Computed values

ScWO₄ (C2/m, monoclinic); r2SCANh; formation energy per atom: -2.84 eV/atom
CaMn₂N₂ (I4̄m2, tetragonal); DFT (r2SCAN); formation energy per atom: -0.80 eV/atom
LaYCI2 (R3m); BEEF-vdW; formation energy per atom: -0.94 eV/atom
9R-BaGeO₃; DFT (r2SCAN); formation energy per atom: -2.41 eV/atom
(C₄H₈O₂)(Br₂)₂ (P1̄, triclinic); r2SCAN+D4; formation energy per atom: -0.25 eV/atom
KCuHf(CN₂)₃ (P6₃, hexagonal); r2SCANh; formation energy per atom: -0.46 eV/atom
Pt₂C₂O₂Cl₃ (P1̄, triclinic); r2SCAN+D4; formation energy per atom: -0.68 eV/atom
Cs₂RbYF₆ (C2/c, monoclinic); DFT (r2SCAN); formation energy per atom: -3.55 eV/atom
Zn₃Al₂Sb₂Te₃ (C2, monoclinic); r2SCAN+rVV10; formation energy per atom: -0.39 eV/atom
KPt₂O₆ (P3̄1m, trigonal); DFT (r2SCAN); formation energy per atom: -0.65 eV/atom
IrSbP (P2₁2₁2, orthorhombic); DFT (r2SCAN); formation energy per atom: -0.58 eV/atom
LaBr₂ (I4/mmm, tetragonal); DFT (PBE); formation energy per atom: -1.81 eV/atom